PET-MAD-S 1.6 (machine-learned potential) run on tetragonal BaSrTi2O6 [P4/mmm, #123], -1% biaxial strain in the (110) plane finished: strain-induced change in total energy = 2.923 meV/atom, average in-plane stress (σ_xx + σ_yy)/2 (tensile > 0) = -3.830 GPa
DFT-HSE06 run on As2Se3, sheet finished: computed minimum direct band gap = 2.252 eV